DFT results

Ga substituting for Si at the Er3Si5(0001)/Si(111) interface, at a coverage of 1.3 × 10¹⁴ atoms cm⁻² by r2SCAN (remark: a nearly equal site gives another shift; an idealized interface; this method failed its lab check) -> electron barrier change due to interface doping, Φ_Bn(doped) − Φ_Bn(clean) 0.21 eV
Al substituting for Si at the MoSi2(001)/Si(110) interface, at a coverage of 0.8 × 10¹⁴ atoms cm⁻² by r2SCAN (remark: an idealized interface; this method failed its lab check) -> electron barrier change due to interface doping, Φ_Bn(doped) − Φ_Bn(clean) -0.05 eV
interfacial boron impurity on silicon lattice sites, NiSi2(110) on Si(110), at a coverage of 1.59 × 10¹⁴ atoms cm⁻² by r2SCAN (remark: a nearly equal site gives another shift; an idealized interface; this method failed its lab check) -> electron barrier change due to interface doping, Φ_Bn(doped) − Φ_Bn(clean) 0.37 eV
Sb_Si substitutional impurity at the interface between TiC(111) and 4H-SiC(000-1), at a coverage of 3.05 × 10¹⁴ atoms cm⁻² by HSE06 (remark: a nearly equal site gives another shift; the Fermi level reaches a band edge; an idealized interface; the same calculation in r2SCAN failed its lab check on Si and Ge) -> electron barrier change due to interface doping, Φ_Bn(doped) − Φ_Bn(clean) -0.71 eV
C54-TiSi2(010)/Si(001) interface with P substituted for Si, at a coverage of 0.67 × 10¹⁴ atoms cm⁻² by r2SCAN (remark: a nearly equal site gives another shift; an idealized interface; this method failed its lab check) -> electron barrier change due to interface doping, Φ_Bn(doped) − Φ_Bn(clean) 0.00 eV
Te substituting for Si at the MoSi2(110)/Si(001) interface, at a coverage of 1.12 × 10¹⁴ atoms cm⁻² by r2SCAN (remark: an idealized interface; this method failed its lab check) -> electron barrier change due to interface doping, Φ_Bn(doped) − Φ_Bn(clean) -0.37 eV
Ga substituting for Ge at the NiGe(010)/Ge(001) interface, at a coverage of 1.55 × 10¹⁴ atoms cm⁻² by HSE06 (remark: a coarse k-mesh; an idealized interface; the same calculation in r2SCAN failed its lab check) -> electron barrier change due to interface doping, Φ_Bn(doped) − Φ_Bn(clean) 0.00 eV
interstitial F atom at the interface between C54-TiSi2(311) and the Si(111) substrate, at a coverage of 0.43 × 10¹⁴ atoms cm⁻² by r2SCAN (remark: another sort of site lies lower; an idealized interface; this method failed its lab check) -> electron barrier change due to interface doping, Φ_Bn(doped) − Φ_Bn(clean) 0.00 eV
As substituting for Si at the WSi2(110)/Si(001) interface, at a coverage of 0.56 × 10¹⁴ atoms cm⁻² by r2SCAN (remark: a nearly equal site gives another shift; an idealized interface; this method failed its lab check) -> electron barrier change due to interface doping, Φ_Bn(doped) − Φ_Bn(clean) -0.09 eV